amorphous In-Ga-Zn oxide (In:Ga:Zn = 3:1:2), O atom (bonded to 2 In and 1 Ga; 2.35 Å from the defect) at interstitial H (charge -1; as a hydroxyl; nearest metals In at 2.6 Å, In at 2.6 Å, Ga at 2.7 Å, Zn at 2.8 Å and In at 3.1 Å) by DFT (r2SCAN) (remark: such values missed their lab check; a learned potential made the glass; it may ionize in a larger cell; metals trap two of the electrons, and in HSE06 such forms are almost never as stable as charge +1) → ¹⁷O quadrupole coupling C_Q (eQV_zz/h) 4.82 MHz, ηQ 0.72
amorphous Ta2O5 surface with an OH density of 4.7 nm⁻², reaction O-[C3H9Si]* + MoO2Cl2 → O-MoOCl2(O[C3H9Si])* at a full inhibitor layer of (dimethylamino)trimethylsilane (bound by SiMe3(NMe2) + H* → SiC3H9* + C2H7N; 3.9 per nm²), less one molecule per cell,, 1.27 nm² cell by optB88-vdW//r2SCAN+rVV10 (remark: not checked against measurements; one patch of a glass that a learned potential made; the slab has a lower form) → transition-state energy relative to the separated reactants 1.07 eV, barrier height measured from the adsorbed state 1.89 eV, ΔE_rxn (separated reactants → adsorbed products) -0.46 eV
methylated amorphous SiO2 with 2.8 Si-CH3/nm² and 1.4 OH/nm² (model of SiOCH), reaction O-H* + MoCp2H2 → O-MoH2(C5H5)* + CpH (MoCp2H2 = bis(cyclopentadienyl)dihydridomolybdenum), 1.45 nm² cell, gas at 10 Pa by transition-state theory on ωB97M-V//r2SCAN+rVV10 (remark: not checked against measurements; one patch of a glass that a learned potential made; the slab may have a lower form) → −kB d ln k_des/d(1/T) of the gaseous product at 250 °C 1.16 eV, log10 k in s⁻¹ for the product desorption step at 250 °C 7.9
Ag interstitial in a-W2C, relaxed from the largest voids, mean over sites by PBEsol on r2SCAN geometries (remark: not checked against measurements; a learned potential made the glass; the glass settled further at some sites) → insertion energy relative to bulk Ag 2.24 eV
wurtzite gallium nitride, interstitial H atom paired with a B atom occupying a Ga lattice site (H_i–B_Ga), charge +1, Cs symmetry, local vibrational mode: the 2nd highest of 13 by HSE06 at r2SCAN's lattice → harmonic vibrational frequency 961 cm^-1
clean W(110), reaction Ru(tmm)(CO)3 → Ru(tmm)(CO)2* + CO* (Ru(tmm)(CO)3 = tricarbonyl(trimethylenemethane)ruthenium), 1.13 nm² cell by r2SCAN+rVV10 (remark: not checked against measurements) → ΔEr for forming the adsorbed products from the non-interacting reactants, with the surface annealed -6.37 eV
gas-phase dissociation InMe2(Me-amd) → InMe2 + Me-amd, Me-amd: N,N'-dimethylacetamidinato by ωB97M-V//ωB97X-D3(BJ) (remark: not checked against measurements) → D_0 3.64 eV
β-gallium(III) oxide, Ca atom occupying a Ga lattice site (Ca_Ga), octahedral Ga site, charge -1 by hybrid DFT (HSE06) → minimum calcium–oxygen separation r_min 2.16 Å, spring constant for stretching between calcium and the closest oxygen atom 7.0 eV/Å², d(Ca–O) for the 2nd–3rd nearest O atoms 2.19 Å, Ca–O stretching force constant for the 2nd to 3rd nearest O atoms 6.1 eV/Å², Ca–O distance (4th nearest O atom) 2.27 Å, Ca–O stretching force constant for the 4th nearest O atom 4.0 eV/Å²
gaseous AsCl2(NHtBu), name: (tert-butylamino)dichloroarsine by binary-encounter-Bethe (BEB) theory on Hartree-Fock orbitals with an ωB97M-V threshold (remark: not checked against measurements) → electron-impact TICS at 70 eV 21.7 Å², electron-impact TICS at 100 eV 21.1 Å², electron-impact TICS at 200 eV 16.6 Å², electron-impact TICS at 500 eV 9.61 Å², electron-impact TICS at 1000 eV 5.80 Å²
SiCH3 adsorbed on Si-terminated ZrSi2(021) (axes c < a < b) by r2SCAN+rVV10//rev-vdW-DF2 (remark: the same calculation in rev-vdW-DF2 missed its lab check) → formation energy E_f with respect to gaseous CH4, SiH4 and H2 -0.62 eV
gaseous MoO2Cl2(AsH3), name: (arsine)dichlorodioxomolybdenum by binary-encounter-Bethe (BEB) theory on Hartree-Fock orbitals with an ωB97M-V threshold (remark: not checked against measurements; Hartree-Fock's electronic state may differ from DFT's) → ionization rate constant Kiz for Maxwellian electrons at Te = 2 eV 2.1e-16 m³/s, ionization rate constant Kiz for Maxwellian electrons at Te = 3 eV 2.2e-15 m³/s, ionization rate constant Kiz for Maxwellian electrons at Te = 5 eV 1.7e-14 m³/s, ionization rate constant Kiz for Maxwellian electrons at Te = 10 eV 1e-13 m³/s
vacant O site with H and F introduced, near the interface of amorphous Al2O3 on amorphous InGaZnO4, 0.4 Å into the amorphous Al2O3 from interface 2 by HISS (remark: one site in one model; a metastable level in HSE06; includes a wider rearrangement of the stack; the same calculation in HSE06 missed its lab check) → (+1/0) charge transition level above the a-InGaZnO4 VBM 2.93 eV